When the band of the Si-O stretch of O bonded to Hf and Si (mixed with the Hf-O stretch of O bonded to Hf and Si; one mode per cell) at the reacting site after the step O-H* + HfCl4 → O-HfCl3* + HCl on silicon (100)-(2×1) surface with one OH group and one hydrogen atom per dimer and the groups lined up on one side of the row (cell area 1.2 nm²) is calculated with r²SCAN+rVV10 (remark: the product may have lower forms), the harmonic wavenumber is 961 cm-1 and the harmonic wavenumber with D in place of H is 963 cm-1.
When arsenic at the silicon position next to carbon at the silicon position in alpha-quartz silicon dioxide (charge +1, C1 symmetry, local vibrational mode: the highest of 2) is calculated with RPBE at r²SCAN's lattice (remark: its lab check passed, but had no case like this), the harmonic wavenumber is 1455 cm-1.